Simulation summary

According to DFT (LDA), a two-dimensional crystal of In₄Te₂SeS (Pm) (2-layer-thick film) has a cleaving energy of 0.20 J m-2.

According to PBE+D3(BJ), a sheet of GaSe (P-6m2) (1 layer) has a cleaving energy of 0.30 J m-2.